First-principles data

Within OFR2, AgPd<sub>6</sub>PtS<sub>8</sub> (space group P-4) is found to have a cell volume per atom of 17.5 Å³ per atom.
CoNi<sub>2</sub>OsRh<sub>2</sub>IrPt<sub>3</sub> (space group P4mm) was studied in r²SCAN, where its cell volume per atom equals 13.5 Å³ per atom.
Rb<sub>2</sub>Th<sub>4</sub>SbO<sub>4</sub>(AsO<sub>4</sub>)<sub>5</sub> (space group C2) was studied in r²SCAN, where its cell volume per atom equals 15.1 Å³ per atom.
Rb<sub>2</sub>Ti<sub>6</sub>O<sub>6</sub>N<sub>3</sub> (space group P-31m) was studied in r²SCAN, where its cell volume per atom equals 12.4 Å³ per atom.
Within r²SCAN, NiIr<sub>2</sub> (space group Immm) is found to have a cell volume per atom of 13.0 Å³ per atom.
La11Cr4ThN20 (space group C2) was studied in r²SCAN, where its cell volume per atom equals 14.8 Å³ per atom.
Within r²SCAN, Hf<sub>2</sub>N<sub>2</sub>Te (space group P4<sub>2</sub>/nmc) is found to have a cell volume per atom of 19.2 Å³ per atom.
Within PBEsol, Nb<sub>5</sub>Tl<sub>2</sub>Te<sub>2</sub> (space group P4/nmm) is found to have a cell volume per atom of 22.1 Å³ per atom.
Zn2AuInSe4 (space group I-42m) was studied in HSE06, where its cell volume per atom equals 25.3 Å³ per atom.
Ca<sub>3</sub>Cd<sub>2</sub>As<sub>2</sub>Se<sub>2</sub> (space group Pnnm) was studied in r²SCAN, where its cell volume per atom equals 26.2 Å³ per atom.
Hf3Cu2Sn (space group Cmcm) (no spin) was studied in r²SCAN, where its cell volume per atom equals 19.1 Å³ per atom.
Within r²SCAN, Pd<sub>11</sub>S<sub>2</sub> (space group P-4m2) is found to have a cell volume per atom of 16.0 Å³ per atom.